Calculated properties

| compound | system | theory | remark | result |
|---|---|---|---|---|
| the aqueous equilibrium [ReO3F(H2O)2] ⇌ [ReO3F(OH)]⁻ + H2O + H⁺ | - | ωB97M-V/SMD//B3LYP-D4 with 12 explicit outer waters | this method missed its lab check; the method's mean absolute error on like measurements is 1.6 log units | −log Ka at 25 °C 5.0; standard Gibbs energy of reaction (ΔrG°) at 25 °C 28.7 kJ/mol |
| the aqueous equilibrium [OsO4(OH)]⁻ + H2O ⇌ [OsO4(OH)2]²⁻ + H⁺ | - | ωB97M-V/SMD//B3LYP-D4 with no outer waters and a literature proton hydration energy | this method missed its lab check; the method's mean absolute error on like measurements is 4.1 log units | −log Ka at 25 °C 21.9; standard Gibbs energy of reaction (ΔrG°) at 25 °C 125.2 kJ/mol |
| acid ionization of [TiF3(OH)(H2O)2] to [TiF3(OH)2]⁻ and H⁺ with loss of H2O in aqueous solution | - | PBE0-D3(BJ)/SMD//B3LYP-D4 with 12 explicit outer waters | the same calculation in ωB97M-V/SMD missed its lab check; the method's mean absolute error on like measurements is 2.2 log units | −log Ka at 25 °C 2.7 |
| ionization of [Ge(C6H6O7)(OH)2(H2O)] in water to its conjugate base [Ge(C6H5O7)(OH)2(H2O)]⁻ and H⁺ | ligand, in any protonation state: citrate | ωB97M-V/C-PCM//B3LYP-D4 with no outer waters and a literature proton hydration energy | the same calculation in ωB97M-V/SMD missed its lab check | −log Ka at 25 °C -5.3 |
| reaction [Sn(C2H3N3)(H2O)3]²⁺ ⇌ [Sn(C2H3N3)(OH)(H2O)2]⁺ + H⁺ in aqueous solution | ligand, in any protonation state: 1,2,4-triazole | ωB97M-V/SMD//B3LYP-D4 with 12 explicit outer waters | this method missed its lab check; the method's mean absolute error on like measurements is 1.6 log units | −log Ka at 25 °C 3.0; standard Gibbs energy of reaction (ΔrG°) at 25 °C 17.3 kJ/mol |
| aqueous equilibrium [La(NH3)(H2O)7]³⁺ + H2O ⇌ [La(NH3)(OH)(H2O)7]²⁺ + H⁺ | - | PBE0-D3(BJ)/SMD//B3LYP-D4 with 12 explicit outer waters | the same calculation in ωB97M-V/SMD missed its lab check; the method's mean absolute error on like measurements is 2.2 log units | −log Ka at 25 °C 7.8 |
| aqueous equilibrium C6H22N4⁴⁺ ⇌ C6H21N4³⁺ + H⁺ | ligand, in any protonation state: triethylenetetramine | ωB97M-V/SMD//B3LYP-D4 with 12 explicit outer waters plus a DLPNO-CCSD(T) correction found without them | the method's mean absolute error on like measurements is 1.0 log units | −log Ka at 25 °C 4.6 |
| ionization of [NbO(H3SiO4)(OH)2(H2O)2] in water to its conjugate base [NbO(H3SiO4)(OH)3(H2O)]⁻ and H⁺ | ligand, in any protonation state: silicate | ωB97M-V/SMD//B3LYP-D4 with 12 explicit outer waters plus a DLPNO-CCSD(T) correction found without them | the same calculation in ωB97M-V/SMD missed its lab check; the method's mean absolute error on like measurements is 1.9 log units | −log Ka at 25 °C 7.8 |
| [SiO(OH)3]⁻ = [SiO2(OH)2]²⁻ + H⁺ (aqueous) | - | ωB97M-V/C-PCM//B3LYP-D4 with no outer waters and a literature proton hydration energy | the same calculation in ωB97M-V/SMD missed its lab check | −log Ka at 25 °C 27.9 |
| acid dissociation [Zn(HSO4)(H2O)5]⁺ ⇌ [Zn(SO4)(H2O)5] + H⁺ in water | ligand, in any protonation state: sulfate | LC-ωPBE-D3(BJ)/SMD//B3LYP-D4 with no outer waters and a literature proton hydration energy | the same calculation in ωB97M-V/SMD missed its lab check; the method's mean absolute error on like measurements is 4.1 log units | −log Ka at 25 °C -1.2 |
| acid ionization of [Zn(OH)2(H2O)3] to [Zn(OH)3(H2O)]⁻ and H⁺ with loss of H2O in aqueous solution | - | ωB97M-V/SMD//B3LYP-D4 with 12 explicit outer waters | this method missed its lab check; the method's mean absolute error on like measurements is 1.6 log units | −log Ka at 25 °C 9.9; standard Gibbs energy of reaction (ΔrG°) at 25 °C 56.7 kJ/mol |
| acid ionization of [CoCl2(H2O)4] to [CoCl2(OH)(H2O)2]⁻ and H⁺ with loss of H2O in aqueous solution | - | r2SCAN-D4/SMD//B3LYP-D4 with 12 explicit outer waters | the same calculation in ωB97M-V/SMD missed its lab check; the method's mean absolute error on like measurements is 2.6 log units | −log Ka at 25 °C 6.1 |